| Crystal | Space group | Case | Functional | Result |
|---|---|---|---|---|
| TiRh3In2 | P4/mmm | - | DFT (PBEsol) | product of resistivity and electron mean free path in the ab plane 24.98 10⁻¹⁶ Ω m²; product of resistivity and electron mean free path along the c direction 10.38 10⁻¹⁶ Ω m²; Poisson's ratio (Hill) 0.345; longitudinal sound speed in the polycrystalline material 5.065 km/s; aggregate shear-wave velocity V_S 2.463 km/s; Debye temperature from elastic constants 328.9 K |
| Ru2Pt | I4/mmm, #139 | - | optB86b-vdW | product of resistivity and electron mean free path in the ab plane 4.423 10⁻¹⁶ Ω m²; product of resistivity and electron mean free path along the c direction 9.869 10⁻¹⁶ Ω m² |
| TaNbIn | I4mm, #107 | - | DFT (PBEsol) | product of resistivity and electron mean free path in the ab plane 9.457 10⁻¹⁶ Ω m²; product of resistivity and electron mean free path along the c direction 37.71 10⁻¹⁶ Ω m²; Poisson's ratio (Hill) 0.285; longitudinal sound speed in the polycrystalline material 4.700 km/s; aggregate shear-wave velocity V_S 2.579 km/s; Debye temperature from elastic constants 321.9 K |
| Ti2RuNiAl2 | P-6m2 | - | DFT (PBEsol) | product of resistivity and electron mean free path in the ab plane 12.60 10⁻¹⁶ Ω m²; product of resistivity and electron mean free path along the c direction 9.427 10⁻¹⁶ Ω m²; Poisson's ratio (Hill) 0.362; longitudinal sound speed in the polycrystalline material 6.098 km/s; aggregate shear-wave velocity V_S 2.836 km/s; Debye temperature from elastic constants 394.0 K |
| Rh2ZnMg | P4/mmm, #123 | - | DFT (r2SCAN) | product of resistivity and electron mean free path in the ab plane 7.386 10⁻¹⁶ Ω m²; product of resistivity and electron mean free path along the c direction 9.615 10⁻¹⁶ Ω m² |
| TiRh2Al3 | P4/mmm, #123 | - | DFT (PBEsol) | product of resistivity and electron mean free path in the ab plane 15.20 10⁻¹⁶ Ω m²; product of resistivity and electron mean free path along the c direction 19.06 10⁻¹⁶ Ω m²; Poisson's ratio (Hill) 0.268; longitudinal sound speed in the polycrystalline material 6.596 km/s; aggregate shear-wave velocity V_S 3.711 km/s; Debye temperature from elastic constants 509.4 K |
| TiZn2Ga | P4/mmm, #123 | - | DFT (r2SCAN) | product of resistivity and electron mean free path in the ab plane 13.46 10⁻¹⁶ Ω m²; product of resistivity and electron mean free path along the c direction 17.58 10⁻¹⁶ Ω m² |
| SrCa2Au | P4mm, #99 | - | DFT (r2SCAN) | product of resistivity and electron mean free path in the ab plane 18.48 10⁻¹⁶ Ω m²; product of resistivity and electron mean free path along the c direction 20.32 10⁻¹⁶ Ω m² |
| PdSnS2 | R-3m, #166 | - | DFT (r2SCAN) | product of resistivity and electron mean free path in the ab plane 10.51 10⁻¹⁶ Ω m²; product of resistivity and electron mean free path along the c direction 10.21 10⁻¹⁶ Ω m² |
| PdPtGe | P63mc, #186 | - | DFT (PBEsol) | product of resistivity and electron mean free path in the ab plane 10.67 10⁻¹⁶ Ω m²; product of resistivity and electron mean free path along the c direction 11.53 10⁻¹⁶ Ω m²; Poisson's ratio (Hill) 0.356; longitudinal sound speed in the polycrystalline material 4.309 km/s; aggregate shear-wave velocity V_S 2.039 km/s; Debye temperature from elastic constants 273.2 K |
| WPt2Cu | P4/mmm, #123 | - | DFT (r2SCAN) | product of resistivity and electron mean free path in the ab plane 9.891 10⁻¹⁶ Ω m²; product of resistivity and electron mean free path along the c direction 11.31 10⁻¹⁶ Ω m² |
| Ti2TaLi | P4/mmm | on the lattice of Ti2TaZn | DFT (PBEsol) | product of resistivity and electron mean free path in the ab plane 7.329 10⁻¹⁶ Ω m²; product of resistivity and electron mean free path along the c direction 12.81 10⁻¹⁶ Ω m² |
| Mg2ScAg | P4mm, #99 | cell parameters taken from Mg2ScCu | DFT (r2SCAN) | product of resistivity and electron mean free path in the ab plane 11.12 10⁻¹⁶ Ω m²; product of resistivity and electron mean free path along the c direction 12.47 10⁻¹⁶ Ω m² |
| AlCu | I41/amd, #141 | - | SG4 | product of resistivity and electron mean free path in the ab plane 7.283 10⁻¹⁶ Ω m²; product of resistivity and electron mean free path along the c direction 8.964 10⁻¹⁶ Ω m² |
| CdZrAg | P63/mmc, #194 | - | DFT (PBEsol) | product of resistivity and electron mean free path in the ab plane 39.54 10⁻¹⁶ Ω m²; product of resistivity and electron mean free path along the c direction 6.905 10⁻¹⁶ Ω m²; Poisson's ratio (Hill) 0.328; longitudinal sound speed in the polycrystalline material 4.260 km/s; aggregate shear-wave velocity V_S 2.154 km/s; Debye temperature from elastic constants 269.4 K |
| YPd3P | I4mm, #107 | - | DFT (PBEsol) | product of resistivity and electron mean free path in the ab plane 13.44 10⁻¹⁶ Ω m²; product of resistivity and electron mean free path along the c direction 15.09 10⁻¹⁶ Ω m²; Poisson's ratio (Hill) 0.356; longitudinal sound speed in the polycrystalline material 5.010 km/s; aggregate shear-wave velocity V_S 2.371 km/s; Debye temperature from elastic constants 309.9 K |
| TiAgZnCd | P4mm | on the lattice of TiAgZnIn | DFT (r2SCAN) | product of resistivity and electron mean free path in the ab plane 10.05 10⁻¹⁶ Ω m²; product of resistivity and electron mean free path along the c direction 12.77 10⁻¹⁶ Ω m² |
| Zr2WN3 | P-3m1, #164 | - | DFT (PBEsol) | product of resistivity and electron mean free path in the ab plane 6.564 10⁻¹⁶ Ω m²; product of resistivity and electron mean free path along the c direction 8.358 10⁻¹⁶ Ω m²; Poisson's ratio (Hill) 0.310; longitudinal sound speed in the polycrystalline material 6.870 km/s; aggregate shear-wave velocity V_S 3.604 km/s; Debye temperature from elastic constants 538.1 K |
| Mg3Rh2Cu | P4/mmm, #123 | - | DFT (PBEsol) | product of resistivity and electron mean free path in the ab plane 12.56 10⁻¹⁶ Ω m²; product of resistivity and electron mean free path along the c direction 12.04 10⁻¹⁶ Ω m²; Poisson's ratio (Hill) 0.287; longitudinal sound speed in the polycrystalline material 5.266 km/s; aggregate shear-wave velocity V_S 2.879 km/s; Debye temperature from elastic constants 389.8 K |
| CdHfZn | I4mm, #107 | - | r2SCAN+rVV10 | product of resistivity and electron mean free path in the ab plane 9.404 10⁻¹⁶ Ω m²; product of resistivity and electron mean free path along the c direction 24.92 10⁻¹⁶ Ω m² |
| BaRhZn2 | R-3m | - | DFT (PBEsol) | product of resistivity and electron mean free path in the ab plane 12.46 10⁻¹⁶ Ω m²; product of resistivity and electron mean free path along the c direction 46.64 10⁻¹⁶ Ω m²; Poisson's ratio (Hill) 0.379; longitudinal sound speed in the polycrystalline material 3.486 km/s; aggregate shear-wave velocity V_S 1.540 km/s; Debye temperature from elastic constants 182.8 K |
| Ta2AuMg | P4/mmm | on the lattice of Ta2AuAl | DFT (PBEsol) | product of resistivity and electron mean free path in the ab plane 7.456 10⁻¹⁶ Ω m²; product of resistivity and electron mean free path along the c direction 21.42 10⁻¹⁶ Ω m² |
| AuPd3 | I4/mmm | - | DFT (PBEsol) | product of resistivity and electron mean free path in the ab plane 7.279 10⁻¹⁶ Ω m²; product of resistivity and electron mean free path along the c direction 7.691 10⁻¹⁶ Ω m² |
| Ta2PtAl3 | R-3m | - | DFT (PBEsol) | product of resistivity and electron mean free path in the ab plane 16.53 10⁻¹⁶ Ω m²; product of resistivity and electron mean free path along the c direction 14.44 10⁻¹⁶ Ω m²; Poisson's ratio (Hill) 0.237; longitudinal sound speed in the polycrystalline material 5.547 km/s; aggregate shear-wave velocity V_S 3.258 km/s; Debye temperature from elastic constants 433.1 K |
| Ag3Te2 | P-3m1, #164 | - | DFT (PBEsol) | product of resistivity and electron mean free path in the ab plane 18.59 10⁻¹⁶ Ω m²; product of resistivity and electron mean free path along the c direction 28.18 10⁻¹⁶ Ω m²; Poisson's ratio (Hill) 0.409; longitudinal sound speed in the polycrystalline material 3.217 km/s; aggregate shear-wave velocity V_S 1.262 km/s; Debye temperature from elastic constants 148.8 K |
| Hf2TaCu | P4/mmm | - | DFT (PBEsol) | product of resistivity and electron mean free path in the ab plane 8.335 10⁻¹⁶ Ω m²; product of resistivity and electron mean free path along the c direction 17.69 10⁻¹⁶ Ω m² |
| TiPtPd2 | P4/mmm | on the lattice of HfPtPd2 | DFT (PBEsol) | product of resistivity and electron mean free path in the ab plane 35.81 10⁻¹⁶ Ω m²; product of resistivity and electron mean free path along the c direction 45.15 10⁻¹⁶ Ω m² |
| Ta3Ru | P4/mmm, #123 | - | DFT (PBEsol) | product of resistivity and electron mean free path in the ab plane 10.63 10⁻¹⁶ Ω m²; product of resistivity and electron mean free path along the c direction 17.57 10⁻¹⁶ Ω m² |
| Zr2TaC2N | I4/mmm, #139 | - | DFT (PBEsol) | product of resistivity and electron mean free path in the ab plane 10.29 10⁻¹⁶ Ω m²; product of resistivity and electron mean free path along the c direction 10.84 10⁻¹⁶ Ω m²; Poisson's ratio (Hill) 0.218; longitudinal sound speed in the polycrystalline material 7.496 km/s; aggregate shear-wave velocity V_S 4.502 km/s; Debye temperature from elastic constants 650.1 K |
| V2InN | R-3m, #166 | - | DFT (r2SCAN) | product of resistivity and electron mean free path in the ab plane 8.294 10⁻¹⁶ Ω m²; product of resistivity and electron mean free path along the c direction 8.047 10⁻¹⁶ Ω m² |
| SrPdAuAg | I-4m2, #119 | - | DFT (r2SCAN) | product of resistivity and electron mean free path in the ab plane 17.85 10⁻¹⁶ Ω m²; product of resistivity and electron mean free path along the c direction 18.37 10⁻¹⁶ Ω m² |
| YCd2 | P6/mmm, #191 | - | AM05 | product of resistivity and electron mean free path in the ab plane 14.92 10⁻¹⁶ Ω m²; product of resistivity and electron mean free path along the c direction 7.487 10⁻¹⁶ Ω m² |